Calculated properties

BAs:Be ([Be] = 10^19.2 cm⁻³, growth temperature 830 °C, anion share 0.8) by VASP (PBEsol with hybrid band edges) -> log₁₀(p/cm⁻³) 19.20, acceptor transition level relative to the VBM 0.0474 eV, log₁₀ solid solubility (cm⁻³) 19.04, chemical-potential supersaturation 0.0723 eV
ordered Cd$_{0.75}$Zn$_{0.25}$Te [P$\bar{4}$3m] by r²SCAN+rVV10 -> net magnetization 0.00 μB/atom
ThAl$_4$ [Imma], compare: mixture by BEEF-vdW against the same mixture -> ΔE vs. competing-phase mixture (BEEF-vdW) 23 meV atom⁻¹
PdAg$_{10}$Sb [C2/m] by DFT-PBEsol -> mean atomic volume 17.1 Å^3/atom
Ba2AlSbO6 [Fm-3m] by DFT-r2SCAN -> computed band gap 2.30 eV
SrSc$_2$O$_4$ (strontium scandate) [Fd$\bar{3}$m] by DFT-r2SCAN -> theoretical density 4.05 g/cm3, cohesive energy per atom 6.62 eV per atom [observed: SrSc2O4 (Pnma): density 4.59 g/cm³]
SrCa$_2$Sb$_2$ [P$\bar{3}$m1] by DFT-r2SCAN -> mean atomic volume 36.5 Å^3/atom
HgBeGeS4 [I-4], (001) surface by HSE06, with the vacuum from r²SCAN -> HSE06 ionization potential 7.17 eV, depth of the HSE06 conduction band minimum below the vacuum level 4.55 eV
rhombohedral lanthanum aluminate [R$\bar{3}$c] by r²SCAN+rVV10 -> net magnetization 0.00 μB/atom
4H-SiC:Al ([Al] = 10^18.1 cm⁻³, growth temperature 1350 °C, anion share 1) by our DFT code (r²SCAN) (remark: an upper limit) -> log10 of the compensating charge density in cm⁻³ 12
BaPd3 [Pm-3m] by DFT-PBE -> E$_{form}$ -0.25 eV per atom
Ba2CdF6 [Immm] by DFT-r2SCAN -> net magnetization 0.00 μB/atom
ThPtGe$_2$Si [I4mm], (112) facet by r²SCAN+rVV10 -> E$_{surf}$ 1.03 J/m^2
NiIn2 [I4/mmm] by DFT-r2SCAN -> theoretical density 8.20 g/cm3, signed distance to the hull of all other phases (positive above) 2 meV atom⁻¹, cohesive energy per atom 3.34 eV per atom, DOS at E$_F$ 0.41 per eV per atom
PrSmThAl$_4$ [Pmmn] by DFT-r2SCAN (remark: 4f moments left out) -> maximum local magnetic moment 0.19 Bohr magnetons, magnetisation μ$_{0M}$ 0.07 T, magnitude of the spin polarization at the Fermi level 37 %, energy of the lowest non-ferromagnetic order relative to the ferromagnetic state 22 meV per magnetic atom
RuSb$_2$Te [P$\bar{1}$] by DFT-r2SCAN -> theoretical density 7.71 g/cm3, signed distance to the hull of all other phases (positive above) -39 meV atom⁻¹, cohesive energy per atom 3.72 eV per atom
TiTe$_3$ (titanium tritelluride) [P2$_1$/m] by r²SCAN+rVV10 -> net magnetization 0.00 μB/atom
Ba$_3$PtN [Pnma] by r²SCAN+rVV10 -> theoretical density 7.30 g/cm3, cohesive energy per atom 4.19 eV per atom, DOS at E$_F$ 0.623 per eV per atom
gallium-doped germanium grown at 700 °C with a dopant concentration of 10^20.04 cm⁻³ by HSE with exchange set by host (25% Si, 33% Ge) -> log₁₀(p/cm⁻³) 20.04, log₁₀ solid solubility (cm⁻³) 20.56, chemical-potential supersaturation -0.324 eV
HgInAsSe [P-4m2] by DFT-PBE -> E$_{form}$ -0.20 eV per atom
K$_3$AlO$_3$ [C2/m] by DFT-r2SCAN -> mean atomic volume 17.1 Å^3/atom
LiBiO$_3$ (lithium bismuthate) [R$\bar{3}$] by DFT-r2SCAN -> E$_{form}$ -1.29 eV per atom
HfO2: the (−111) surface of monoclinic HfO2 with 4 H added and 1 O removed, structure 7a094c by our DFT code (PBEsol) -> relative energy (starting structure = 0) -0.33 eV
LiMg$_6$Zn$_2$ScO$_{10}$ [C2/m] by DFT-HSE06 -> computed direct gap E$_g$^dir 5.45 eV